Simulation summary

RbHgBiBr3Cl3 (P1) by LAK (remark: doubtful) -> harmonic average of the effective mass of holes over crystal directions 4.784 mₑ
Ti$_{2}$SnPb$_{3}$O$_{9}$ (P4mm) by mBEEF -> harmonic average of the effective mass of holes over crystal directions 0.750 mₑ